DFT results

dehydroxylated α-quartz SiO<sub>2</sub>(0001) with siloxane bridges, etch step (*O)3SiF + H2O(g) → (*O)2SiF(OH) + *OH (H2O breaking the Si-O back bond; once the site has reacted with 1 HF), computational cell spanning 1.44 nm² in the surface plane by RPBE//r2SCAN+rVV10 (remark: not checked against measurements) → binding energy of the reactant to the surface (negative if bound) 0.04 eV, reaction energy from separated reactants to product 0.42 eV, reaction energy from separated reactants to product at the most favorable site found 0.31 eV